Computed values

Calculations on SrPdAl3 (I4mm) with HSE06 yield a density of states within about 0.2 eV of the Fermi level of 0.351 states/eV per atom.

Calculations on Ta2Al (I4/mmm) with HSE06 yield an energy of formation of -0.17 eV per atom. Experimentally, Ta2Al (P42/mnm) has a formation enthalpy of -34.2 kJ/mol (298 K, Knudsen effusion mass spectrometry).

With PBEsol, we obtain for In2CuAu (Amm2) an energy of formation of -0.03 eV per atom.

With HSE06, we obtain for Al3InPAsSb2 (Cm) a computed band gap of 0.62 eV.

With LDA, we obtain for ScZrP2 (C2/m) a density of states within about 0.4 eV of the Fermi level of 0.379 states/eV per atom.

With HSEsol+SOC, we obtain for BaAgZn2Ga (Imm2) (at 1 GPa) a density of states within about 0.2 eV of the Fermi level of 0.353 states/eV per atom.

Calculations on SrInSn (P6_3mc) with PBEsol yield an energy of formation of -0.49 eV per atom.

With LDA, we obtain for Cd2HgZnS4 (Cm) (remark: doubtful: it includes the strain energy of another functional's geometry) an energy of formation of -0.59 eV per atom.

Calculations on ordered Sn0.5Si0.5O2 (I4_1/a) with PBEsol yield a volume of 9.8 Å³ per atom.

With PBEsol, we obtain for LaLuO3 (Pnma) (+2% biaxial strain in the (001) plane) a volume of 14.7 Å³ per atom.

With r²SCAN, we obtain for La4CuIn3 (Pmm2) (+0.5% uniaxial deformation along [010]) a lowest optical phonon at the zone centre (negative if imaginary) of 24.43 cm⁻¹.

With HSE06, we obtain for GaSiO3 (P-31m) a mean electron mass of 0.40 electron masses.

With r2SCAN-L, we obtain for Sc2S (P4/nmm) (-0.75% (100) biaxial strain) a computed band gap of 0.00 eV.

Calculations on Ga3GeCN3 (Pm) (fixed Ga3SiCN3 cell) with PBEsol yield a lowest optical phonon at the zone centre (negative if imaginary) of 134.5 cm⁻¹, a mean electronic relative permittivity of 6.185 and a long-wavelength refractive index (mean over directions) of 2.487.

Calculations on Ba4La2AlInO2 (I4/mmm) with HISS yield a computed band gap of 0.00 eV.

Calculations on RhAu2Zn3 (P4/mmm) with r²SCAN yield a density of states within about 0.2 eV of the Fermi level of 0.244 states/eV per atom, a Drude plasma energy (mean over directions) of 6.758 eV, a Drude plasma energy (in the basal plane) of 6.801 eV, a Drude plasma energy (along c) of 6.672 eV, a resistivity times mean free path, ρλ (mean over directions) of 11.50 10⁻¹⁶ Ω m² and a resistivity times mean free path, ρλ (in the basal plane) of 11.08 10⁻¹⁶ Ω m².